DFT results

When As on N's site next to F on N's site in wurtzite GaN [P63mc] (charge +1, spin 1/2, about C1 symmetry, nucleus: Ga with 2 N at 1.92 Å and 1 As at 2.28 Å, with the most spin) is calculated with r2SCAN on HSE06 geometries (remark: this charge is never the stable one; the isotropic part lacks core polarization; in a test radical the isotropic part was over 25% off the all-electron value), the A_iso(⁶⁹Ga) is 1321 MHz and the ⁶⁹Ga anisotropic hyperfine parameter b (A∥ = a + 2b) is 84.9 MHz.